Calculated properties

Within rev-vdW-DF2, PbSnO2 (space group P4/nmm) is found to have an incompressibility of 33 GPa.
Within MACE-MPA-0 (machine-learned potential), NbTiSi4 (space group C2/m) is found to have an incompressibility of 161 GPa.
Ga3PAs2 (space group P3m1) was studied in DFT (PBE), where its incompressibility equals 65 GPa.
Within MACE-MPA-0 (machine-learned potential), CdPbO3 (space group Pm-3m) is found to have an incompressibility of 97 GPa.